Simulation summary

According to r²SCAN+D3(BJ)-ATM, a neutral S vacancy (6-fold site) in Bi4S3Te3 (P-1) (30-atom cell, from the pure elements) (remark: doubtful: it includes the strain energy of another functional's geometry) has an E_form of 2.21 eV.
According to DFT-LDA, the neutral V_P defect in monoclinic AlInGaPSb2 (P21) (24-atom cell, from the pure elements) (remark: doubtful: it includes the strain energy of another functional's geometry) has an E_form of 2.74 eV.